ωB97M-V//ωB97X-D3(BJ) gives gaseous SiHFCl (name: chlorofluorosilyl radical) a root-mean-square radius of the orbital emptied by vertical ionization of 1.6 Å.
ωB97M-V//ωB97X-D3(BJ) gives gaseous SiMe2(NiPr2) (name: (diisopropylamido)dimethylsilicon) a root-mean-square radius of the orbital emptied by vertical ionization of 1.9 Å.
ωB97M-V//ωB97X-D3(BJ) gives gaseous Fe(CO)4 (name: tetracarbonyliron) (remark: a ground state's spin is unsure) a root-mean-square radius of the orbital emptied by vertical ionization of 1.5 Å.
ωB97M-V//ωB97X-D3(BJ) predicts that gaseous BMe(OH2) (name: aqua(methyl)boron) has a root-mean-square radius of the orbital emptied by vertical ionization of 1.5 Å.
ωB97M-V//ωB97X-D3(BJ) gives gaseous Y(vinyl)Cl2 (name: dichloro(vinyl)yttrium) a root-mean-square radius of the orbital emptied by vertical ionization of 1.6 Å.
ωB97M-V//ωB97X-D3(BJ) gives gaseous Hf(SiMe3)Cl3 (name: trichloro(trimethylsilyl)hafnium) a root-mean-square radius of the orbital emptied by vertical ionization of 1.9 Å.
ωB97M-V//ωB97X-D3(BJ) predicts that gaseous Ga(vinyl) (name: vinylgallium) has a root-mean-square radius of the orbital emptied by vertical ionization of 1.9 Å.
ωB97M-V//ωB97X-D3(BJ) gives gaseous InMe2(SiCl3) (name: dimethyl(trichlorosilyl)indium) a root-mean-square radius of the orbital emptied by vertical ionization of 2.4 Å.
ωB97M-V//ωB97X-D3(BJ) gives gaseous Ir(CO)3(NO) (name: tricarbonyl(nitrosyl)iridium) a root-mean-square radius of the orbital emptied by vertical ionization of 1.9 Å.